Q: What does HSE06 give for the (10-10) facet of Y$_{3}$Ag$_{2}$Al (No. 164) (film thickness 8.7 Å)?
A: The density of states within about 0.2 eV of the Fermi level is 0.582 states/eV per atom.

Q: What does HSEsol give for YCo$_{2}$SiP (No. 107)?
A: The density of states within about 0.4 eV of the Fermi level is 0.291 states/eV per atom, the spin polarisation near the Fermi level is 6.59 % and the largest spin moment on one atom is 0.912 μB.

Q: What does PBEsol give for a neutral Ir-on-Zn antisite in Ir2ZnGa (P4/mmm) (32-atom cell)?
A: The density of states within about 0.4 eV of the Fermi level is 0.372 states/eV per atom.

Q: What does HSE06 give for a neutral Si$_\text{Pd}$ center in Pd$_{2}$Ni$_{3}$GeSi$_{3}$ (No. 38) (36-atom supercell, elemental reference states) (remark: doubtful: it includes the strain energy of another functional's geometry)?
A: The formation energy is 2.39 eV.

Task: estimate the r2SCAN+SOC result for Ti$_{4}$MoIr$_{5}$ (No. 123).
Answer: density of states within about 0.2 eV of the Fermi level 0.828 states/eV per atom

Task: estimate the HSE06 result for the (10-10) facet of CsNiI$_{3}$ (No. 194) (film thickness 6.8 Å) (remark: not the ground state).
Answer: mean distance to the nearest neighbour 2.986 Å, distance between the film's outermost nuclei 4.262 Å and shortest distance between two atoms 2.733 Å

Task: estimate the PBEsol result for a neutral P$_\text{i}$ center in In$_{7}$GaP$_{4}$As$_{4}$ (No. 25) (supercell of 32 atoms) (remark: doubtful).
Answer: net spin moment of the cell 0.500 μB and largest spin moment on one atom 0.099 μB

Q: What does HSE06 give for a (001) film of ZrGa2Al3 (about 12 Å thick (on the ordered crystal's own axes))?
A: The calculated band gap is 0.00 eV.

Q: What does LDA give for the (11-20) facet of Rb$_{4}$KH$_{5}$ (No. 166) (film thickness 8.3 Å)?
A: The calculated band gap is 2.30 eV.

Task: estimate the r²SCAN result for ilmenite ZnSnO$_{3}$.
Answer: formation energy -1.75 eV per atom

Task: estimate the r²SCAN result for the (1 0 0) facet of Ba$_{2}$TiSe$_{4}$ (No. 139) (film thickness 7.4 Å) (remark: doubtful: the cell's symmetry or starting geometry may have kept it from a lower structure).
Answer: ionization potential 4.27 eV

Task: estimate the AM05 result for CaH$_{4}$SeO$_{6}$ (No. 15).
Answer: calculated widest gap near the Fermi level 4.128 eV and calculated gap between filled and empty levels 4.128 eV

Q: What does r2SCAN-L give for Cu$_{3}$AgP$_{4}$Se$_{4}$ (No. 6) (remark: doubtful: it includes the strain energy of another functional's geometry)?
A: The formation energy is -0.12 eV per atom.

Task: estimate the r²SCAN result for a neutral V$_\text{In}$ center (site 1 of 5) in In$_{5}$AlAs$_{2}$Sb$_{4}$ (No. 1) (supercell of 36 atoms).
Answer: mean outward shift of the defect site's first shell of neighbours -0.287 Å and largest shift of a host atom 0.387 Å

Q: What does MS1 give for a neutral Rh$_\text{Co}$ center in Rh$_{2}$CoAl$_{4}$ (No. 123) (28-atom supercell, elemental reference states) (remark: doubtful: it includes the strain energy of another functional's geometry)?
A: The formation energy is -1.09 eV.

Q: What does PET-OMat-S+D3(BJ) (machine-learned potential) give for Mg$_{2}$ZnN$_{2}$ (No. 139)?
A: The formation energy is -0.61 eV per atom.

Task: estimate the LDA result for the (1 0 0) facet of SrTcO$_{3}$ (No. 12) (film thickness 18.2 Å).
Answer: electron affinity 3.23 eV

Task: estimate the N12 result for the (1 1 0) facet of Sr$_{5}$AgZn$_{4}$ (No. 123) (film thickness 8.1 Å).
Answer: calculated band gap 0.00 eV

Task: estimate the PBEsol result for a thin film exposing the (001) face of PdNi (approx. thickness: 9 Å, orientation: {311} (parent cubic basis)).
Answer: net magnetic moment 0.54 μB per atom

Q: What does LDA give for TiNiAl$_{6}$ (No. 12) (remark: doubtful: it includes the strain energy of another functional's geometry)?
A: The formation energy is -0.28 eV per atom.

Q: What does AM05 give for Cu substituting for Co in Co2AuS4 (I41/amd) (1 in 8)?
A: The density of states within about 0.4 eV of the Fermi level is 0.500 states/eV per atom.

Task: estimate the vdW-DF-C09 result for monoclinic Mg3YScCo2 (C2/m, #12) (remark: doubtful: it includes the strain energy of another functional's geometry).
Answer: energy of mixing from Mg3Y2Co2 and Mg3Sc2Co2 in the Cmmm structure 13.30 meV/atom

Task: estimate the TASK result for a nanosheet of Hf$_{3}$PtS$_{8}$ (No. 10) (1-layer slab).
Answer: ionization potential 6.66 eV

Task: estimate the PBEsol result for MgYPt$_{2}$ (No. 123).
Answer: lattice constant a 3.464 Å, lattice constant c 6.049 Å, density 11.52 g/cm³, mean distance to the nearest neighbour 2.842 Å and shortest distance between two atoms 2.803 Å